compound & space group & system & method & remark & enthalpy with the I4/mmm phase taken as zero [meV atom⁻¹] \\
\hline
high quartz (silica) & - & at 6 GPa & PBE+D3 & - & -165.1 \\
Nb$_{2}$Se$_{5}$ & Pbam, #55 & at 2 GPa & revTPSS & doubtful: it includes the strain energy of another functional's geometry & -316.9 \\
Al$_{2}$Cu & P4/mmm, #123 & at 9 GPa & revTPSS & doubtful: it includes the strain energy of another functional's geometry & 190.6 \\
Nb$_{2}$S$_{5}$ & P2/m, #10 & at 4 GPa & SCAN & doubtful: it includes the strain energy of another functional's geometry & -366.1 \\